Formula, Space group, Theory, Interband ε2 (0.5 eV), Interband ε2 (0.75 eV), Interband ε2 (1 eV), Interband ε2 (1.25 eV), Interband ε2 (1.5 eV), Interband ε2 (2 eV)
Ca2Au4Zn3In intermetallic, P-4m2, r²SCAN, 100, 79, 46, 26, 19, 10